Formula & Case & Functional & Remark & C_Q(¹⁷O) [MHz] \\
\hline
amorphous InGaZnO4 (cooled at 3 K/ps) & O atom (bonded to 2 In and 2 Zn; 3.62 Å from the defect) at interstitial H (charge -1; as H on metal; nearest metals Ga at 1.6 Å, Zn at 2.0 Å, Ga at 2.7 Å, Ga at 2.8 Å and Zn at 3.0 Å) & LAK on r2SCAN geometries & such values missed their lab check; a learned potential made the glass; usually not the lowest form at this charge & -2.19 \\